First-principles data

Bis(ethylcyclopentadienyl)ruthenium adsorbed on a full inhibitor layer of phenol (bound by phenol → C6H5O* + ½ H2; 2.5 per nm²) on bare (0001) face of ruthenium (surface cell area 1.57 nm²) was studied in optB88-vdW//r²SCAN+rVV10 (remark: not checked against measurements), where its molecular adsorption energy (negative if bound) equals -1.11 eV.
Within rev-vdW-DF2//r²SCAN+rVV10, HfCl4 adsorbed on a full inhibitor layer of (dimethylamino)trimethylsilane (bound by SiMe3(NMe2) → SiC5H14N* + ½ H2; 2.0 per nm²), less one molecule per cell, on pristine tetragonal W2N(001) adopting the β-Mo2N structure (surface cell area 1.46 nm²) (remark: not checked against measurements; its electronic state is in doubt; the slab has a lower form) is found to have a molecular adsorption energy (negative if bound) of -3.12 eV.
MoO2Cl2 adsorbed on a full inhibitor layer of (dimethylamino)dimethyl(octyl)silane (bound by SiMe2(nOct)(NMe2) + H* → SiC10H23* + C2H7N; 2.7 per nm²) on non-crystalline Al2O3 with 7.2 surface OH groups per square nanometer (surface cell area 1.11 nm²) was studied in ωB97M-V//r²SCAN+rVV10 (remark: not checked against measurements; one patch of a glass that a learned potential made; the slab has a lower form), where its molecular adsorption energy (negative if bound) equals -0.66 eV.
Bis(acetylacetonato)dicarbonylruthenium adsorbed on a full inhibitor layer of aniline (bound by aniline → C6H6N* + ½ H2; 4.5 per nm²), less one molecule per cell, on clean TiN(100) (surface cell area 1.78 nm²) was studied in rev-vdW-DF2//r²SCAN+rVV10 (remark: not checked against measurements), where its molecular adsorption energy (negative if bound) equals -0.64 eV.
Within rev-vdW-DF2//r²SCAN+rVV10, H2 adsorbed on a full inhibitor layer of ethanol (bound by EtOH + OH* → C2H5O* + H2O; 5.7 per nm²) on wurtzite CoO(0001) with 5.7 bridging OH per nm² (a model of native cobalt oxide) (surface cell area 1.40 nm²) (remark: r2SCAN+rVV10 missed its lab check on layers' densities and losses; includes a rearrangement of the surface; the reference surface relaxed to a lower form; this method nearly closes the oxide's gap) is found to have a molecular adsorption energy (negative if bound) of -0.10 eV.
Within r²SCAN+rVV10, (cyclopentadienyl)tris(dimethylamido)hafnium adsorbed on NH2-functionalized α-cristobalite SiO2(101) (4.9 groups nm⁻²) (surface cell area 1.63 nm²) (remark: not checked against measurements; the slab has a lower form; the surface is metastable, as it has a lower form) is found to have a molecular adsorption energy (negative if bound) of -0.91 eV.
Bis(ethylcyclopentadienyl)ruthenium adsorbed on Si0.5Ge0.5(100)-(2×1), with one H on each dimer atom (1.22 nm² cell) was studied in optB88-vdW//r²SCAN+rVV10 (remark: not checked against measurements; one random arrangement of the alloy), where its molecular adsorption energy (negative if bound) equals -0.85 eV.
MoO2Cl2 adsorbed on a full inhibitor layer of aniline (bound by aniline → C6H6N* + ½ H2; 3.4 per nm²), less one molecule per cell, on bare WC(0001), ending in W (0.88 nm² cell) was studied in rev-vdW-DF2//r²SCAN+rVV10 (remark: not checked against measurements; the layer has a lower form), where its molecular adsorption energy (negative if bound) equals -4.37 eV.